Computed values

| Compound | Space group | System | Functional | Remark | Vacuum work function [eV] |
|---|---|---|---|---|---|
| Sc4Pt2CuZn | - | (11-20) film, about 9 Å thick ({110} on the underlying cubic axes), with Ni for the outermost Cu | DFT (PBEsol) | - | 3.60 |
| As3 Ba2 Ta1 | - | (100)-cut slab, about 13 Å thick (on the ordered crystal's own axes), with P for the outermost As | HSEsol | - | 2.02 |
| SrOs2O6 | P-31m | (10-11) surface, 10.2 Å film | DFT (r2SCAN) | - | 4.52 |
| Mn2 S6 Ta1 | - | two-dimensional (2D) nanosheet | HSEsol | doubtful: this k-mesh is coarse for a metal | 5.14 |
| (110)-oriented tetragonal Nb1 Ru2 V1 surface | P4/mmm, No. 123 | 6.2 Å film | DFT-LDA | - | 4.61 |
| (100)-oriented tetragonal Ir3 Rh1 surface | I4/mmm, No. 139 | 5.7 Å film | BEEF-vdW | - | 5.50 |
| (10-10)-oriented hexagonal Co1 Ir1 Ta1 surface | P6_3/mmc, No. 194 | 7.3 Å film | HISS+SOC | - | 3.42 |
| (100)-oriented tetragonal Ru1 Ti2 surface | I4/mmm, No. 139 | 7.6 Å film | DFT (PBEsol) | - | 3.73 |
| (010)-oriented orthorhombic Al3 Ta1 Ti2 surface | Cmmm, No. 65 | 5.9 Å film | r²SCAN+SOC | - | 4.12 |
| (001)-oriented orthorhombic Ga1 Rh5 Y6 surface | Immm, No. 71 | 7.2 Å film | HISS | - | 3.52 |
| (11-20)-oriented rhombohedral F6 Ra1 W1 surface | R-3m, No. 166 | 3.8 Å film | N12 | - | 3.48 |
| (100)-oriented tetragonal Co3 Fe5 surface | I4/mmm, No. 139 | 5.9 Å film | hybrid DFT (HSE06) | doubtful | 4.70 |
| TiW2NbO8 | Cmmm | (010) surface, 10.3 Å film | hybrid DFT (HSE06) | - | 4.93 |
| Al4 Co1 Rh5 | - | (110)-cut slab, about 8 Å thick, with Ga for the outermost Al | DFT (PBEsol) | - | 4.84 |
| (11-20)-oriented trigonal Ge1 In2 S1 Te2 surface | P3m1, No. 156 | 8.3 Å film | hybrid DFT (HSE06) | - | 4.71 |
| (0001)-oriented trigonal O1 Sc6 Sn2 surface | P-3m1, No. 164 | 5.1 Å film | r²SCAN+D3(BJ)-ATM | - | 3.78 |
| (110)-oriented tetragonal Ag2 Ta3 surface | I4/mmm, No. 139 | 7.1 Å film | hybrid DFT (HSE06) | - | 4.55 |
| (110)-oriented tetragonal Au1 Sn1 surface | P4/mmm, No. 123 | 4.9 Å film | DFT (r2SCAN) | - | 4.38 |
| (010)-oriented monoclinic Au4 Cu5 Zn1 surface | C2/m, No. 12 | 3.9 Å film | GAM | - | 4.64 |
| (110)-oriented monoclinic Ge2 Sn1 Te4 surface | C2/m, No. 12 | 3.9 Å film | DFT (PBEsol) | doubtful | 4.60 |
| Nb5Pd4Au | P4/mmm | (110) surface, 5.9 Å film | DFT (PBEsol) | - | 4.35 |
| (11-20)-oriented rhombohedral Co2 Si3 V1 surface | R3m, No. 160 | 7.5 Å film | DFT (r2SCAN) | - | 4.74 |
| (10-10)-oriented hexagonal Mg1 Sn1 Yb1 surface | P-62m, No. 189 | 19.5 Å film | DFT (PBEsol) | - | 3.18 |
| Hf1 S3 Se3 Sn2 | - | neutral missing sulfur atom (next to 1 Hf and 2 Sn) in a sheet, 27-atom cell | DFT (PBEsol) | - | 5.07 |